First-principles data

RhLaGe in P21/c was studied in r²SCAN, where its Fermi-level density of states equals 0.73 per eV per atom.
PtFe4Cr in F-43m was studied in r²SCAN, where its Fermi-level density of states equals 0.51 per eV per atom.
Mn2Fe3SnP6O24 in P1 was studied in r²SCAN+U, where its Fermi-level density of states equals 0.16 per eV per atom.
Within r²SCAN, HfY6S8 in Fm-3m is found to have a Fermi-level density of states of 0.43 per eV per atom.
UPtNi2O8 in Cmmm was studied in r²SCAN+U, where its Fermi-level density of states equals 0.15 per eV per atom.
Within r²SCAN+U+rVV10, KAg2MoBr8 in P-1 is found to have a Fermi-level density of states of 0.43 per eV per atom.
Ag4OF2 in C2/m was studied in r²SCAN, where its Fermi-level density of states equals 0.050 per eV per atom.
Within r²SCAN, FeHfSi2 in Immm is found to have a Fermi-level density of states of 0.41 per eV per atom.
Within r²SCAN+rVV10, Sn4S5 in I4/m is found to have a Fermi-level density of states of 0.37 per eV per atom.
Within r²SCAN, Pt2O3F2 in P-1 is found to have a Fermi-level density of states of 0.30 per eV per atom.
Within r²SCAN, InPt2Sc2 in P4/mbm is found to have a Fermi-level density of states of 0.51 per eV per atom.
Within r²SCAN, Sr3Ni2In3 in C2/m is found to have a Fermi-level density of states of 0.48 per eV per atom.
Within r²SCAN, LaMg6Ag4 in P-6m2 is found to have a Fermi-level density of states of 0.51 per eV per atom.
Within r²SCAN, CuIrFe2 in Cmmm is found to have a Fermi-level density of states of 0.51 per eV per atom.
Within r²SCAN+rVV10, Y4As3 in R-3m is found to have a Fermi-level density of states of 0.38 per eV per atom.
Within r²SCAN, AgRh3La2Ge4 in P-4m2 is found to have a Fermi-level density of states of 0.63 per eV per atom.
Within r²SCAN+rVV10, K2U2HfSe6 in C2/m is found to have a Fermi-level density of states of 0.046 per eV per atom.
Ba3In3Ga8 in Immm was studied in r²SCAN, where its Fermi-level density of states equals 0.35 per eV per atom.
In21Pd10La4 in C2/m was studied in r²SCAN, where its Fermi-level density of states equals 0.31 per eV per atom.
Within r²SCAN, trivanadium tetrasulfide (V3S4) in C2/m is found to have a Fermi-level density of states of 0.071 per eV per atom.
Within r²SCAN, Cu3SrS3 in R-3 is found to have a Fermi-level density of states of 0.59 per eV per atom.
Zn3Au4Sc in P4/mmm was studied in r²SCAN, where its Fermi-level density of states equals 0.33 per eV per atom.
Within r²SCAN, Ni2Mn3 in P4/mmm is found to have a Fermi-level density of states of 0.39 per eV per atom.
Pd5RhTi2 in Pbam was studied in r²SCAN, where its Fermi-level density of states equals 0.45 per eV per atom.
Zr3Cu4Sn4 in Immm was studied in r²SCAN, where its Fermi-level density of states equals 0.48 per eV per atom.
Within r²SCAN, Ga3Ag6La2 in P-62m is found to have a Fermi-level density of states of 0.41 per eV per atom.
RuLaB4 in Pbam was studied in r²SCAN, where its Fermi-level density of states equals 0.12 per eV per atom.
Cu8Ag in Immm was studied in r²SCAN, where its Fermi-level density of states equals 0.28 per eV per atom.
Within r²SCAN, RuMn2Si in F-43m is found to have a Fermi-level density of states of 0.56 per eV per atom.
Within r²SCAN, NiFe2Zr8 in C2/m is found to have a Fermi-level density of states of 0.91 per eV per atom.
Within r²SCAN, Ga6Au3Y2 in P-62m is found to have a Fermi-level density of states of 0.36 per eV per atom.
Ag2Au5Al3 in C2/c was studied in r²SCAN, where its Fermi-level density of states equals 0.23 per eV per atom.